formula, system, theory, remark, ⁶⁷Zn NQCC (C_Q) [MHz]
"a-InGaZnO4 (low density, 4.75 g/cc)", "Zn atom (bonded to 4 O; 3.52 Å from the defect) at an O vacancy holding one H (charge -1; as H on metal; the missing O was bonded to 1 In and 3 Zn; nearest metals Zn at 1.7 Å, In at 2.0 Å, Zn at 2.3 Å, Zn at 3.1 Å and Zn at 3.2 Å)", LAK on r2SCAN geometries, "such values missed their lab check; a learned potential made the glass; it may ionize in a larger cell; metals trap two of the electrons, and in HSE06 such forms are almost never as stable as charge +1", 39.1